Simulation summary

tetragonal CuAl₂ in I4/mcm, no. 140, substitutional indium on the copper site (InCu)
functional: r2SCAN meta-GGA
remark: not checked against measurements
solution energy (against bulk In and bulk Cu): 2.09 eV